PBEsol ΔSCF on r2SCAN geometries gives an Y substitutional on Hf paired with a missing O atom in zircon-type hafnium orthosilicate (charge +1, atom: O with 2 Si at 1.65 to 1.76 Å and 1 Hf at 2.29 Å, 4.2 Å from the defect) (remark: such values missed their lab check) a core-level O 1s binding-energy shift (relative to the perfect crystal) of 1.49 eV.
HSE06 ΔSCF on r2SCAN geometries gives La on Sr's site next to a vacancy of Ti in tetragonal SrTiO3 (I4/mcm) (charge -3, atom: O with 1 Ti at 1.80 Å, 1 La at 2.51 Å and 3 Sr at 2.52 to 2.84 Å, 2.1 Å from the defect) (remark: such values missed their lab check) a core-level O 1s binding-energy shift (relative to the same site in the perfect crystal) of -0.50 eV and a core-level O 1s binding-energy shift (relative to the mean over O's sites in the perfect crystal) of -0.50 eV.
PBEsol ΔSCF on r2SCAN+rVV10 geometries gives an O atom (in C5MoO5; bonded to C, and to Si of the surface; O-C 1.27 Å, O-surface Si 1.84 Å) of reacted Mo(CO)6 (split into C5MoO5 (on N and Si) and CO (on N and Si)) on bare β-Si3N4 (0001) surface (adsorbate coverage of 0.67 per nm²) (remark: not checked against measurements; the surface is metastable, as it has a lower form; other products may be lower) a core-level O 1s binding-energy shift (relative to O bonded to C in gaseous hexacarbonylmolybdenum) of -1.41 eV.
LAK ΔSCF on r2SCAN geometries predicts that an O atom (neighbours In at 2.06 Å (which has 4 O), In at 2.10 Å (5 O), In at 2.21 Å (6 O); 2.65 Å from the defect) at an O vacancy (charge +2; the missing O was bonded to 3 In; nearest metals In at 2.1 Å, In at 2.2 Å, In at 2.5 Å, In at 3.4 Å and In at 3.8 Å) in amorphous In2O3 (a-In2O3) (remark: not checked against measurements; a learned potential made the glass; without the cell's charged background, about 0.2 eV higher per unit of positive charge) has a core-level O 1s binding-energy shift (relative to its element's mean in the defect-free film) of 0.33 eV.
PBEsol ΔSCF on HSE06 geometries gives an O atom (bonded to 3 Zr at 2.05 to 2.11 Å; 2.3 Å from the defect's centre; 1.6 Å into the amorphous ZrO2 from the interface) at an O vacancy (charge -1; spin moment 1 μB; 1.9 Å into the amorphous ZrO2 from the interface) in a stack of a-ZrO2 on a-Al2O3 (remark: atoms' shifts narrowly missed their lab check; one small model of the interface; the mean of any spin-split line) a core-level O 1s binding-energy shift (relative to the mean line inside the amorphous ZrO2 without the defect) of 0.04 eV.
HSE06 ΔSCF on r2SCAN geometries gives Ga on Hf's site next to Ta on Hf's site in HfZrO4 (Pc) (polar orthorhombic phase, Hf and Zr in alternate (001) planes, charge -2, atom: O with 1 Ta at 1.90 Å, 2 Zr at 2.13 to 2.23 Å and 1 O at 2.43 Å, 1.9 Å from the defect) (remark: such values missed their lab check) a core-level O 1s binding-energy shift (relative to the same site in the perfect crystal) of -0.82 eV and a core-level O 1s binding-energy shift (relative to the mean over O's sites in the perfect crystal) of -0.58 eV.
PBEsol ΔSCF on HSE06 geometries gives an O atom (bonded to 2 Si at 1.61 to 1.64 Å with an angle of 134°; 3.1 Å from the defect's centre; 0.3 Å into the amorphous SiO2 from the interface) at a Si dangling bond (backed by three O) with added OH (charge 0; 2.6 Å into the amorphous SiO2 from the interface) in a stack of SiO2/Si(001) interface (remark: atoms' shifts narrowly missed their lab check; one small model of the interface) a core-level O 1s binding-energy shift (relative to the mean line inside the amorphous SiO2 without the defect) of -0.83 eV, an initial-state part of the O 1s shift (relative to the mean line inside the amorphous SiO2 without the defect) of 0.12 eV and a final-state (screening) part of the O 1s shift (relative to the mean line inside the amorphous SiO2 without the defect) of -0.95 eV.
r2SCAN ΔSCF on r2SCAN+rVV10 geometries gives an O atom (bonded to Ru, and to Hf of the surface) of intact adsorbed RuO4 on hydroxylated monoclinic HfO2(-111), with 2.3 terminal OH, 2.3 bridging OH and 2.3 H2O per nm² (coverage 0.76 per nm²) (remark: not checked against measurements; a bond of the surface opens; less sure, as electrons probably drifted into a level that the hole pulls down) a core-level O 1s binding-energy shift (relative to O bonded to Ru in gaseous RuO4) of -4.12 eV and a final-state (screening) part of the O 1s shift (relative to O bonded to Ru in gaseous RuO4) of -2.14 eV.
PBEsol ΔSCF on HSE06 geometries gives an O atom (bonded to 1 Zn at 1.90 Å and 2 In at 1.99 to 2.08 Å; 2.9 Å from the defect's centre; 1.5 Å into the amorphous In3GaZn2O8 from the interface) at an O vacancy with added 2 H (charge +4; 2.3 Å into the amorphous In3GaZn2O8 from the interface) in a stack of a-Al2O3 on a-In3GaZn2O8 (remark: atoms' shifts narrowly missed their lab check; one small model of the interface; includes a wider rearrangement of the stack; an unsure alignment; the passivant doesn't stay bonded at the defect; the defect has rebonded away from its first site) a core-level O 1s binding-energy shift (relative to the mean line inside the amorphous In3GaZn2O8 without the defect) of -0.06 eV, an initial-state part of the O 1s shift (relative to the mean line inside the amorphous In3GaZn2O8 without the defect) of -0.18 eV and a final-state (screening) part of the O 1s shift (relative to the mean line inside the amorphous In3GaZn2O8 without the defect) of 0.12 eV.
HSE06 ΔSCF on r2SCAN geometries gives a Ni substitutional on Y in cubic yttrium(III) oxide (charge +1, on the Y site with 6 O at 2.28 Å, atom: O with 1 Ni at 1.99 Å and 3 Y at 2.33 to 2.36 Å, 2.0 Å from the defect) (remark: such values missed their lab check) a core-level O 1s binding-energy shift (relative to the perfect crystal) of 0.23 eV.
r2SCAN ΔSCF on HSE06 geometries gives an O atom (bonded to 1 Si at 1.61 Å and 1 Zr at 1.94 Å with an angle of 136°; 2.8 Å from the defect's centre; 0.4 Å into the amorphous SiO2 from the interface) at an O vacancy (charge 0; 0.3 Å into the amorphous ZrO2 from the interface) in a stack of a-ZrO2 on a-SiO2 (remark: atoms' shifts narrowly missed their lab check; one small model of the interface; includes this model's interface dipole) a core-level O 1s binding-energy shift (relative to the mean line inside the amorphous ZrO2 without the defect) of 0.19 eV.
r2SCAN ΔSCF on r2SCAN+rVV10 geometries gives an O atom (in CO; bonded to C) of reacted CO (inserted into a surface Si-Si bond) on bare Si(111), with adatoms and rest atoms (2×2) (coverage 0.65 per nm²) (remark: not checked against measurements; the real surface's full reconstruction is left out; other products may be lower; less sure, as electrons probably drifted into a level that the hole pulls down) a core-level O 1s binding-energy shift (relative to O bonded to C in gaseous CO) of -6.79 eV and a final-state (screening) part of the O 1s shift (relative to O bonded to C in gaseous CO) of -4.94 eV.